Simulation summary

crystal  symmetry  system  method  remark  substitution energy E_sub [eV]
Ge2Si3C3Sn2  P3m1, #156  point defect Sb_Sn (3-fold site), 1 in 6  DFT-PBE  -  1.4
InGaAl2O6  R3, #146  point defect Pb_Al (site 2 of 2), 1 in 8  PBE+D3(BJ)  doubtful: it includes the strain energy of another functional's geometry  6.8
LaPd2Sb2  P4/nmm, #129  point defect Sr_La, 1 in 6  DFT-r2SCAN  doubtful: it includes the strain energy of another functional's geometry  0.6
TiTaAl6  P4/mmm, #123  point defect Si_Al (next to 8 Al, 2 Ta and 2 Ti), 1 in 24  PET-OMat-S (machine-learned potential)  -  0.2
Mg6GaSb  Pmm2  Si substituting for Sb, 1 in 4  DFT-PBEsol  -  0.6
HfSn2SiO8  Cmm2, #35  point defect Ge_Sn (site 1 of 2), 1 in 8  DFT-PBEsol  -  0.4
InSbSeTe2  R3m, #160  point defect As_Te (6-fold site), 1 in 14  r2SCAN+D3(BJ)  -  1.0
zincblende CdSe  -  point defect Mn_Cd, 1 in 16  DFT-PBEsol  -  0.6
NaAgSc2Te4  P4/mmm, #123  point defect I_Te (next to 2 Ag and 4 Sc), 1 in 16  AM05  doubtful: it includes the strain energy of another functional's geometry  0.3
CuPt-ordered In2AsSb  -  point defect Ga_In (next to 3 As and 1 Sb), 1 in 14  DFT-PBE  doubtful: it includes the strain energy of another functional's geometry  0.1
cubic Laves phase Be2Ta  -  point defect Cu_Ta, 1 in 8  r2SCAN+SOC  -  0.6
HfZrGe2O8  I-4m2  Sb substituting for Ge (site 1 of 2), 1 in 6  LAK  doubtful: it includes the strain energy of another functional's geometry  3.4